HSE06 (relaxed in HSE06) run on an O vacancy holding one H in amorphous In-Ga oxide (In:Ga = 1:1) (remark: a learned potential made the glass; not checked against measurements; the RPA puts such levels lower in energy; some of its traps are shallow in r2SCAN, and may ionise in a larger cell) finished: standard deviation of the (+1/-1) charge transition level over sites = 0.32 eV, standard deviation over sites of the transition level ε(+1/-1), including any exothermic hop at each charge = 0.28 eV
PBE0-D3(BJ)//ωB97X-D3(BJ) run on the gas-phase dissociative ionization e⁻ + SnMe3(NMe2) → SnMe2(NMe2)⁺ + CH3 + 2 e⁻ (remark: not checked against measurements) finished: 0 K thermochemical threshold energy = 8.70 eV
r2SCAN+rVV10 run on bare TiN(100), reaction Si2Cl6 → SiCl3* + SiCl3*, 1.16 nm² cell (remark: this method missed its lab check on barriers; the adsorbed molecule has a nearly broken bond) finished: transition-state energy relative to the adsorbed state = 0.58 eV
hybrid DFT (HSE06) run on Al7BN8 [#8], C_{B} center, alloy with ordered site occupancies (remark: this method missed its lab check) finished: maximum stable charge state, q_max = 1 e, lowest stable charge state = -1 e